At the r2SCAN meta-GGA level, Na4(CN)2(CN2) (I-42d) shows a calculated density of 1.85 g/cm³, an energy relative to competing phases of 171 meV atom⁻¹ and a cohesion energy of 4.56 eV/atom. According to r2SCAN meta-GGA, MgZn3O4 (#26) has a calculated density of 5.00 g/cm³ and a cohesion energy of 4.13 eV/atom.